{"compound": "bare NiSi(010), in the setting Pnma, whose b is the shortest axis", "system": "surface Ni atom (bonded to 6 Si; 1.4 Å below the surface's top heavy atom; one of 4 alike)", "method": "r2SCAN+rVV10", "remark": "the thin slab distorts; the surface is metastable, as it has a lower form", "distance from Ni to its nearest bonded Si neighbour [angstrom]": 2.30, "longest Ni-Si bond distance [angstrom]": 2.50}